Simulation summary

Calculations on wurtzite BAs in P63mc with GFN1-xTB (tight binding) yield an E − EZB of 16.82 meV per atom.

With revPBE, we obtain for rock-salt silicon carbide (remark: doubtful: it includes the strain energy of another functional's geometry) an E − EZB of 754.4 meV per atom.